Simulation summary

Crystal & System & Theory & Remark & Reaction energy per molecule (from the uncoated surface and the gas, negative if favourable) [eV] \\
\hline
bare Cu(111) substrate & ordered monolayer of the phosphonic acid C10H6F17O3P (R-PO(OH)2 → RPO3H* + ½ H2, R = 1H,1H,2H,2H-perfluorodecyl), molecules packed at 3.04 per nm², 1 to a cell & optB88-vdW on rev-vdW-DF2 geometries & not checked against measurements & -2.39 \\